First-principles data

[transition-state theory on rev-vdW-DF2//r2SCAN+rVV10] amorphous SiO2 with 4.1 OH per nm², reaction OH* + AcOH → OAc* + H2O (AcOH = acetic acid), 1.45 nm² cell, gas at 10 Pa (remark: not checked against measurements; one patch of a glass that a learned potential made; the slab has a lower form): Arrhenius activation energy for desorption of the gaseous product at 250 °C = 0.44 eV, log10 of the rate coefficient for desorption of the gaseous product in s⁻¹ at 250 °C = 11.3
[transition-state theory on ωB97M-V//r2SCAN+rVV10] amorphous Al2O3 film surface with an areal OH density of 7.2/nm², reaction O-H* + PCl3 → O-PCl2* + HCl, 1.11 nm² cell, gas at 10 Pa (remark: not checked against measurements; one patch of a glass that a learned potential made; other bonds change too; the slab has a lower form): Arrhenius activation energy for desorption of the gaseous product at 250 °C = 0.40 eV, log10 of the rate coefficient for desorption of the gaseous product in s⁻¹ at 250 °C = 11.1
[transition-state theory on r2SCAN+rVV10] amorphous HfO2 with 6.7 OH per nm², reaction O-H* + MoO2Cl2 → O-MoO2Cl* + HCl, 1.19 nm² cell, gas at 10 Pa (remark: not checked against measurements; one patch of a glass that a learned potential made; with estimated vibrations): Arrhenius activation energy for desorption of the gaseous product at 250 °C = 0.28 eV, log10 of the product desorption prefactor in s⁻¹ (250 °C) = 15.8, log10 of the rate coefficient for desorption of the gaseous product in s⁻¹ at 250 °C = 13.0
[transition-state theory on rev-vdW-DF2//r2SCAN+rVV10] NH2/NH-terminated amorphous Si3N4 (4.3 NH2/nm², 4.3 NH/nm²), reaction N-H* + Ru(EtCp)(dmpd) → N-Ru(EtCp)* + Hdmpd (Ru(EtCp)(dmpd) = (2,4-dimethylpentadienyl)(ethylcyclopentadienyl)ruthenium) at a full inhibitor layer of butanal (bound by butanal → C4H8O*; 0.9 per nm²), 1.16 nm² cell, gas at 10 Pa (remark: not checked against measurements; its edge-sharing tetrahedra may be unusually reactive; one patch of a glass that a learned potential made; the slab has a lower form; with estimated vibrations): Arrhenius activation energy for desorption of the gaseous product at 250 °C = 0.74 eV, log10 of the rate coefficient for desorption of the gaseous product in s⁻¹ at 250 °C = 12.9